We ran DD-RSH-CAM on the lead zirconium tin oxide Pb2ZrSnO6 [No. 25] (+2% biaxial strain in the (001) plane, other dimensions held) (remark: doubtful: the k-points may have missed a band edge, or a crossing of bands) and found that its calculated E_g is 4.53 eV.
When AlIn3P3As [No. 156] (-0.75% biaxial strain in the (0001) plane) is calculated with HSE06, the calculated E_g is 1.40 eV.
When the nickel vanadium oxide NiVO4 [No. 74] (+2.4% biaxial strain in the (001) plane, other dimensions held) is calculated with HSE06, the calculated E_g is 1.39 eV.
We ran rev-vdW-DF2 on the platinum tin selenide PtSnSe3 [No. 2] (P-1 order) and found that its calculated E_g is 0.00 eV.
We ran SOGGA on intermetallic TiCo2 [No. 141] and found that its calculated E_g is 0.00 eV.
When Mo2Zr2S5Te3 [P3m1] is calculated with GGA-PBEsol, the calculated E_g is 0.00 eV.
When Ga7N3As3Sb [No. 44] (+2% uniaxial strain along [100], other dimensions held) is calculated with HSE06, the calculated E_g is 0.00 eV.
When the magnesium manganese arsenide Mg6MnAs2 [No. 189] (-1.5% uniaxial strain along [0001]) is calculated with HSE06, the calculated E_g is 0.00 eV.
When Sc2S2Se [Immm] (+4.5% shear strain between [001] and [100]) is calculated with SCAN+rVV10, the calculated E_g is 1.55 eV.
When the silver titanium nitride Ag2TiN2 [No. 164] is calculated with HISS, the calculated E_g is 0.00 eV.
We ran HSE06 on GaLiGeO4 [No. 82] and found that its calculated E_g is 5.20 eV.
When intermetallic Y2Ag4In3 [No. 164] is calculated with HSE06, the calculated E_g is 0.00 eV.